Computed values

compound	space group	system	method	computed largest energy gap near the Fermi level [eV]	computed ε(lowest unoccupied) − ε(highest occupied) [eV]	measured
strontium dialuminate	C2/c	Ca atom occupying a Sr lattice site, 1 in 4	PBEsol	3.862	3.862	SrAl4O7 (C2/c): optical gap = 5.11 eV (powder, doped with 15% Dy3+, combustion synthesis, UV absorption)